Calculated properties

compound, case, theory, shortest non-bonded adsorbate F to surface F distance [angstrom], largest-magnitude change in F-F bond length on adsorption (signed) [angstrom]
F2 adsorbed on the fluorinated α-Al2O3(0001) surface with a bridging F density of 15.3 nm⁻², "adsorbed without dissociation, 0.73/nm²", r²SCAN+rVV10, 2.83, 0.000